Calculated properties

formula & space group & case & method & median mean free path of heat carriers [nm] & median group velocity v$_{g}$ of the heat carriers [km/s] & median lifetime of the phonons responsible for heat conduction [ps] \\
\hline
Mn$_{5}$Ge$_{3}$ & P6$_{3}$/mcm, No. 193 & at 300 K & r2SCAN & 9.9 & 2.4 & 5.0 \\
Mn$_{2}$TeS$_{6}$ & C2/m, No. 12 & at 600 K & r2SCAN+rVV10 & 24 & 3.1 & 7.3 \\
MgGeSb2 & I-42d & at 300 K & r2SCAN+rVV10 & 170 & 1.9 & 78 \\
graţianite (MnBi$_{2}$S$_{4}$) & - & at 300 K & r2SCAN & 12 & 1.6 & 6.9 \\